Simulation summary

r2SCAN molecular dynamics run on rearranged form of amorphous HfO2 with F, then modified (O replaced by 2 F: 0.8 per nm²), recoil ejection of HfF from the surface, kick along the outward normal to the group HfF as a whole, which has 2 Hf-O and 5 Hf-F bonds to the surface and whose Hf lies 1.77 Å below the highest atom, 1.19 nm² cell at 0 K, one trajectory after a recoil of 16.41 eV, the departing fragment being the kicked atoms with any ligands that hung on them, less any that have broken away (remark: may be off, as the trajectory didn't conserve energy well; a learned potential made the glass) finished: inward force on the departing fragment at 136.73 fs = -0.02 eV/Å, inward force on the departing fragment at 163.44 fs = -2.27 eV/Å, inward force on the departing fragment at 189.04 fs = 1.42 eV/Å, inward force on the departing fragment at 213.04 fs = 2.35 eV/Å